Computed values

With DFT (r2SCAN), we obtain for the neutral point defect V_N in MgHf4N5 (C2/m) a change of the net moment by a vacancy of 0.00 μB.